First-principles data

Crystal, Symmetry, System, Method, Remark, Result
Na₂ZnSnO₄, "I-42m, tetragonal", -, GW (G0W0 from HSE06), -, theoretical band gap 4.56 eV
PdIn2SiSe6, P31, -, r²SCAN+rVV10, -, theoretical least direct gap 1.13 eV
GeIr₂O₅, "P-1, triclinic", -, r2SCAN, -, density 9.73 g/cm³; energy above competing phases 302 meV/atom; cohesive energy 4.95 eV/atom
Li2Mn2CoRhSb2, P-4m2, -, r2SCAN, -, volume 14.5 Å³ per atom
SbSiTe₄, "P-1, triclinic", -, r²SCAN+rVV10, -, volume 33.2 Å³ per atom
Pd₂O(SO₄), "I4₁/a, tetragonal", -, r²SCAN+rVV10, -, density 5.72 g/cm³; energy above competing phases 25 meV/atom; cohesive energy 4.23 eV/atom
AgSbTe(100), "Pnma, orthorhombic", -, r²SCAN+rVV10, -, surface energy 0.33 J/m²
CoB, "Pnma, orthorhombic", -, r2SCAN, -, shear modulus 165 GPa; Young's modulus 424 GPa
ordered InTe₀.₅Se₀.₅, "Cm, monoclinic", -, G0W0 with spin-orbit coupling, -, theoretical band gap 1.09 eV
VCrCo₂Si₂(101), "P2₁/m, monoclinic", -, r2SCAN, -, work function 4.40 eV
RbK3Na2Al2H12, Pn-3m, -, r2SCAN, -, volume 13.3 Å³ per atom
CoNi7, Fm-3m, "double counting: fixed, bands: r2scan, kelvin: 600", "r²SCAN+DMFT at 600 K with a fixed double counting, paramagnetic", -, paramagnet's gap by DMFT 0.0 eV; paramagnet's largest lasting local moment along one axis by DMFT 1.01 μB; largest instantaneous local moment along one axis by DMFT 1.66 μB
BiMoSbSe5, P1, -, r²SCAN+rVV10, -, energy of formation -0.47 eV per atom
VCu, Pbcm, -, PBEsol, -, volume 12.2 Å³ per atom
La₂Be₂ZrO₇, "P-42₁m, tetragonal", -, r2SCAN, -, net moment 0.00 μB per atom
FeBrCl₂(110), "C2/c, monoclinic", -, r²SCAN+U+rVV10, -, surface energy 0.10 J/m²
Th₄FeC₃, "Amm2, orthorhombic", -, r2SCAN, -, energy of formation -0.17 eV per atom
MgFeCo2, R-3m, -, r2SCAN, -, bulk modulus 129 GPa
Sr₄ON₂, "P6₃/mmc, hexagonal", -, r2SCAN, -, energy of formation -1.20 eV per atom
IrCuSi₂, "P2₁/m, monoclinic", -, r2SCAN, -, volume 14.0 Å³ per atom
MgRu₃Sb₃, "P-6m2, hexagonal", -, r²SCAN+rVV10, -, energy of formation 0.08 eV per atom
Hg₃Bi₂P₄, "P31m, trigonal", -, r²SCAN+rVV10, -, energy of formation 0.14 eV per atom
Mg5CBi2, C2/m, -, r²SCAN+rVV10, without spin-orbit coupling, theoretical band gap 0.00 eV
MnCoAl2, P4/mmm, -, r2SCAN, -, gain of a spin spiral over the lowest collinear order 0.0 meV per magnetic atom; twist of the spin spiral 0 ° per nm; angle from collinear of the spiral's nearest spins that turn 0.00 °; share of a twist's cost that competing couplings take away 15 %